Simulation summary

r²SCAN+D4 run on ZnMg3O4 (Cmmm), neutral vacant zinc site (VZn), 32-atom cell, from the pure elements finished: formation enthalpy = 5.96 eV
PBEsol run on B3 zinc oxide, neutral vacant zinc site (VZn), 32-atom cell, O-rich finished: formation enthalpy = 2.47 eV
SevenNet-0+D3(BJ) (machine-learned potential) run on AlGaInP3 (Cm), neutral vacant phosphorus site (VP) (next to 1 Al, 1 Ga and 2 In), under +1.6% of biaxial strain in the (100) plane (on the ordered crystal's own axes), 36-atom cell, from the pure elements finished: formation enthalpy = 2.41 eV
PBE run on Mg2SSe (P-4m2), neutral antisite sulfur on the selenium sublattice (SSe), 32-atom cell, from the pure elements finished: formation enthalpy = -0.33 eV
PBE run on Zn5CdO6 (P3m1), neutral vacant zinc site (VZn) (site 2 of 5), 36-atom cell, from the pure elements finished: formation enthalpy = 5.16 eV
SevenNet-l3i5 (machine-learned potential) run on Sb2SeTe2, neutral antisite antimony on the selenium sublattice (SbSe) in a sheet, 35-atom cell, from the pure elements finished: formation enthalpy = 0.70 eV
PBE run on Cu3Ni (Cmmm), neutral vacant copper site (VCu) (next to 10 Cu and 2 Ni), 32-atom cell, Cu-rich (remark: doubtful: it includes the strain energy of another functional's geometry) finished: formation enthalpy = 1.13 eV
PBEsol+D3 run on Al2GaIn2P5 (Cm), neutral vacant phosphorus site (VP) (site 1 of 5), 30-atom cell, from the pure elements (remark: doubtful: it includes the strain energy of another functional's geometry) finished: formation enthalpy = 2.54 eV
PBEsol run on AlGaIn2N4 (Pm), neutral aluminum interstitial (Al_i), 32-atom cell, from the pure elements finished: formation enthalpy = 4.07 eV
PET-OMat-S (machine-learned potential) run on GeSi3 (R-3), neutral Si vacancy, 32-atom cell, Ge-rich finished: formation enthalpy = 1.83 eV
PET-MAD-S 1.6 (machine-learned potential) run on Pt (platinum) (Fm-3m), neutral interstitial hydrogen (H_i), 27-atom cell, from the pure elements finished: formation enthalpy = 0.54 eV
PBE+rVV10L run on Co2Hf (Fd-3m), neutral antisite cobalt on the hafnium sublattice (CoHf), 24-atom cell, Hf-rich (remark: doubtful: it includes the strain energy of another functional's geometry) finished: formation enthalpy = 1.46 eV
PBEsol+D3(BJ) run on rock-salt cesium iodide, neutral antisite cesium on the iodine sublattice (CsI), 32-atom cell, Cs-rich (remark: doubtful: it includes the strain energy of another functional's geometry) finished: formation enthalpy = 1.29 eV
r2SCAN run on Ta2ZrC3 (Pmmn), neutral vacant tantalum site (VTa) (site 1 of 2), 24-atom cell, from the pure elements (remark: doubtful: it includes the strain energy of another functional's geometry) finished: formation enthalpy = 5.68 eV
PBE run on Zr4HfN5 (C2/m), neutral vacant zirconium site (VZr) (site 2 of 2), 30-atom cell, from the pure elements finished: formation enthalpy = 2.40 eV
r2SCAN run on fluorite-type strontium fluoride, neutral interstitial hydrogen (H_i), 24-atom cell, F-rich finished: formation enthalpy = 2.34 eV
r2SCAN run on Mn4MgO6 (P-1), neutral interstitial fluorine (F_i), 33-atom cell, from the pure elements (remark: doubtful: it includes the strain energy of another functional's geometry) finished: formation enthalpy = -2.15 eV
MACE-MPA-0 (machine-learned potential) run on PtRuO4 (Cmmm), neutral vacant platinum site (VPt), 24-atom cell, from the pure elements finished: formation enthalpy = 2.34 eV
LDA run on MoNbSe3Te (P3m1), neutral vacant selenium site (VSe) (site 2 of 3), under +0.8% of biaxial strain in the (0001) plane (on the ordered crystal's own axes), 24-atom cell, from the pure elements (remark: doubtful: it includes the strain energy of another functional's geometry) finished: formation enthalpy = 2.67 eV
PW91 run on GaAl2La3O9 (P-3m1), neutral vacant lanthanum site (VLa) (site 1 of 2), 45-atom cell, from the pure elements (remark: doubtful: it includes the strain energy of another functional's geometry) finished: formation enthalpy = 11.50 eV
r2SCAN run on Cu3Li (I4/mmm), neutral vacant lithium site (VLi), 32-atom cell, Li-rich finished: formation enthalpy = 1.28 eV
LAK run on CuCaP (P63/mmc), neutral phosphorus interstitial (P_i), 24-atom cell, from the pure elements (remark: doubtful: it includes the strain energy of another functional's geometry) finished: formation enthalpy = 2.39 eV
MS2 run on SiGe5N8 (I-4), neutral vacant germanium site (VGe) (site 2 of 2), 28-atom cell, from the pure elements (remark: doubtful: it includes the strain energy of another functional's geometry) finished: formation enthalpy = 7.22 eV
PBE run on MgCdZn4O6 (P2/m), neutral Mg-on-Zn antisite (site 2 of 2), 24-atom cell, from the pure elements (remark: doubtful: it includes the strain energy of another functional's geometry) finished: formation enthalpy = -2.64 eV
PBE+D3(BJ) run on Ga6P5As (Cm), neutral Ga vacancy (site 6 of 6), 36-atom cell, from the pure elements (remark: doubtful: it includes the strain energy of another functional's geometry) finished: formation enthalpy = 3.02 eV
r2SCAN run on Pt2CuAl (P4/mmm), neutral Pt vacancy, 32-atom cell, from the pure elements (remark: doubtful: it includes the strain energy of another functional's geometry) finished: formation enthalpy = 2.20 eV
PBEsol+D3(BJ) run on Sn3Ge4Si3 (Cm), neutral antisite germanium on the silicon sublattice (GeSi) (next to 1 Ge and 3 Si), 30-atom cell, from the pure elements (remark: doubtful: it includes the strain energy of another functional's geometry) finished: formation enthalpy = -0.14 eV
MACE-MPA-0 (machine-learned potential) run on NiAl (nickel monoaluminide) (R-3m), neutral interstitial hydrogen (H_i), under +1.6% of biaxial strain in the (0001) plane ({111} on the underlying cubic axes), 32-atom cell, Al-rich finished: formation enthalpy = 0.21 eV
LDA run on LaSi2NbO8 (I-4m2), neutral vacant silicon site (VSi) (site 2 of 2), 36-atom cell, from the pure elements (remark: doubtful: it includes the strain energy of another functional's geometry) finished: formation enthalpy = 9.31 eV
optB88-vdW run on Cr3Ge (Pm-3n), neutral vacant germanium site (VGe), 32-atom cell, Cr-rich finished: formation enthalpy = 2.34 eV
PBEsol run on Ti2La2SiO9 (C2/m), neutral vacant lanthanum site (VLa) (7-fold site), 28-atom cell, from the pure elements finished: formation enthalpy = 14.12 eV
PBEsol run on C15 Zn2Hf, neutral antisite hafnium on the zinc sublattice (HfZn), 24-atom cell, Zn-rich finished: formation enthalpy = 1.39 eV